DFT results

Q: What does r²SCAN give for the (111) surface of SrLaCu2Ge2N2 (P4mm) (remark: on the second side of (111), with the saddle 0.17 eV below the gas)?
A: The barrier to splitting gaseous NH3 in r2SCAN is 0.00 eV.

Task: estimate the r2SCAN+rVV10 result for orthorhombic AlTi4Ge2AsO16 (Pmma).
Answer: shear modulus 134 GPa and Young's modulus 341 GPa

Q: What does r²SCAN give for hexagonal W2Be3Si (P63/mmc)?
A: The net magnetic moment is 0.00 μB/atom.

Q: What does HSEsol give for monoclinic TlSr5Zn12O18 (Pm)?
A: The calculated band gap with spin-orbit coupling is 2.28 eV, the density is 6.56 g/cm³ and the energy above competing phases is 68 meV/atom.

Q: What does RPBE give for the (001) surface of Ni34Zn12N11 (Amm2)?
A: The adsorption energy of COOH by RPBE is -0.42 eV, the adsorption energy of HCOO by RPBE is -0.13 eV and the adsorption energy of COOH less that of HCOO by RPBE is -0.29 eV.

Task: estimate the r2SCAN+rVV10 result for Gd4IrTe3 (I-43m).
Answer: largest atomic moment 7.08 μB, magnetisation 0.00 T, size of the spin polarisation at Fermi level 0.00 % and lead of parallel spins over the best other order -21 meV per magnetic atom

Task: estimate the r²SCAN result for the hexagonal ScWC2(10-10) surface (P63/mmc).
Answer: work function 3.69 eV

Task: estimate the r²SCAN result for the (11-22) surface of Sc2SnO (P3121).
Answer: surface energy 1.19 J/m2

Q: What does r²SCAN give for tetragonal LiBaSr6Zn2Ti2N9 (P4/nmm)?
A: The calculated band gap is 0.00 eV.

Task: estimate the HSE06 result for As2O5 (Pnna).
Answer: formation energy -1.11 eV/atom
Measurements on As2O5 (P212121) find a formation enthalpy of -924.9 kJ/mol, or -1.369 eV/atom.

Q: What does r2SCAN+rVV10 give for the cubic Fr2O(100) surface (Fd-3m)?
A: The semilocal ionisation energy is 2.41 eV and the semilocal electron affinity is 1.30 eV.

Q: What does r²SCAN give for rhombohedral Ba8PdTa16O24(PO3)(PO4)15 (R3)?
A: The net magnetic moment is 0.00 μB/atom.

Task: estimate the r²SCAN result for tetragonal BaPrRu4Si2As2 (P4/mmm) (remark: 4f moments left out).
Answer: net magnetic moment 0.00 μB/atom

Q: What does r²SCAN give for the (001) surface of Na2MoO4 (Pnma)?
A: The surface energy is 0.41 J/m2.

Q: What does HSE06 with spin-orbit coupling where it matters, averaged at 300 K, over all directions give for rhombohedral GePH4Cl3 (R3m)?
A: The mean hole mass in HSE06 is 0.30 mₑ.

Task: estimate the r²SCAN result for monoclinic Zr5OsTe3 (C2/m).
Answer: net magnetic moment 0.00 μB/atom

Task: estimate the HSE06 result for rhombohedral LiMo3Re3Te8 (R3).
Answer: calculated band gap 1.12 eV

Q: What does r²SCAN give for tetragonal Nb2RuMo2Te4 (P4/m) (remark: the magnetic order is undecided)?
A: The net magnetic moment is 0.06 μB/atom.

Task: estimate the r²SCAN result for orthorhombic V2W3O12 (Cmm2).
Answer: density 7.28 g/cm³, energy above competing phases 87 meV/atom, cohesive energy 6.31 eV/atom and states at Fermi level 0.19 per eV per atom

Q: What does r²SCAN give for orthorhombic Cs2C2O4 (Pbam)?
A: The density is 3.92 g/cm³, the energy above competing phases is 31 meV/atom and the cohesive energy is 5.16 eV/atom.

Q: What does r2SCAN+U+rVV10 give for the (110) surface of CuSiO3 (P4/m)?
A: The surface energy is 0.25 J/m2.

Q: What does r2SCAN+rVV10 give for monoclinic CsInSb (C2/m)?
A: The density is 5.01 g/cm³, the energy above competing phases is 30 meV/atom and the cohesive energy is 2.58 eV/atom.

Task: estimate the RPBE result for the rhombohedral ordered LaGa0.5Al1.5(0001) surface (R-3m).
Answer: adsorption energy of N by RPBE -1.02 eV

Q: What does r²SCAN give for La47Ni15ZnC (Cm)?
A: The density is 6.50 g/cm³, the energy above competing phases is 27 meV/atom, the cohesive energy is 4.27 eV/atom and the states at Fermi level is 1.02 per eV per atom.

Q: What does the study of doping limits (r2SCAN, against HSE06's band edges) give for γ-Mg2GeO4?
A: The p-type doping limit above the valence-band top is 1.40 eV and the n-type doping limit below the conduction-band bottom is 0.14 eV.

Q: What does r²SCAN give for triclinic Ca12Ga8Al3Si12AsN36 (P1)?
A: The net magnetic moment is 0.00 μB/atom.

Q: What does r²SCAN give for cubic PaC (Fm-3m)?
A: The net magnetic moment is 0.00 μB/atom.

Q: What does r2SCAN+rVV10 give for rhombohedral TlYO2 (R-3m)?
A: The volume is 16.6 Å³/atom.

Task: estimate the r²SCAN result for monoclinic Sc15HfIrSi15O56 (C2).
Answer: volume 9.3 Å³/atom

Q: What does r2SCAN+rVV10 give for cubic Sc3ZrP4 (Pm-3m)?
A: The density is 3.92 g/cm³, the energy above competing phases is -1 meV/atom, the cohesive energy is 5.79 eV/atom and the states at Fermi level is 0.21 per eV per atom.

Q: What does r²SCAN give for Pd3Se2 (R32)?
A: The net magnetic moment is 0.00 μB/atom.

Task: estimate the HSE06 result for monoclinic BiHf2Ti9O24 (P2).
Answer: density 5.88 g/cm³ and energy above competing phases 61 meV/atom